Simulation summary

crystal, space group, functional, result
SnAu2BaSb, I-4m2, r2SCAN+rVV10, principal component of the electric field gradient at the antimony site -16.0 ×10²¹ V/m²; EFG asymmetry parameter η at the Sb site 0.00; magnitude of the Sb quadrupole coupling constant 210 MHz; highest NQR transition frequency for Sb 63.1 MHz
chalcopyrite NaPN2, -, r²SCAN, principal component of the electric field gradient at the sodium site 1.57 ×10²¹ V/m²; EFG asymmetry parameter η at the Na site 0.00; magnitude of the Na quadrupole coupling constant 3.94 MHz; highest NQR transition frequency for Na 1.97 MHz; principal component of the electric field gradient at the phosphorus site 0.36 ×10²¹ V/m²; EFG asymmetry parameter η at the P site 0.00
C11H15CrN2O10, C2/c, r2SCAN+rVV10, principal component of the electric field gradient at the chromium site -2.51 ×10²¹ V/m²; EFG asymmetry parameter η at the Cr site 0.95; magnitude of the Cr quadrupole coupling constant 9.10 MHz; highest NQR transition frequency for Cr 5.19 MHz
NiBi2, C2/m, r²SCAN, principal component of the electric field gradient at the nickel site -1.30 ×10²¹ V/m²; EFG asymmetry parameter η at the Ni site 0.62; magnitude of the Ni quadrupole coupling constant 5.08 MHz; highest NQR transition frequency for Ni 2.70 MHz
LuPaO4, P4/mmm, r²SCAN, principal component of the electric field gradient at the oxygen site -0.90 ×10²¹ V/m²; EFG asymmetry parameter η at the O site 0.90; magnitude of the O quadrupole coupling constant 0.557 MHz; highest NQR transition frequency for O 0.150 MHz
Ga5Pd2La, Immm, r²SCAN, principal component of the electric field gradient at the lanthanum site 9.21 ×10²¹ V/m²; EFG asymmetry parameter η at the La site 0.36; magnitude of the La quadrupole coupling constant 45.9 MHz; highest NQR transition frequency for La 9.70 MHz; principal component of the electric field gradient at the palladium site -1.33 ×10²¹ V/m²; EFG asymmetry parameter η at the Pd site 0.30
ScCdBaF7, Cmcm, r²SCAN, principal component of the electric field gradient at the scandium site 0.79 ×10²¹ V/m²; EFG asymmetry parameter η at the Sc site 0.92; magnitude of the Sc quadrupole coupling constant 4.18 MHz; highest NQR transition frequency for Sc 0.814 MHz
C25H35NO4, P1, r2SCAN+rVV10, principal component of the electric field gradient at the nitrogen site -8.57 ×10²¹ V/m²; EFG asymmetry parameter η at the N site 0.05; magnitude of the N quadrupole coupling constant 4.24 MHz; highest NQR transition frequency for N 3.23 MHz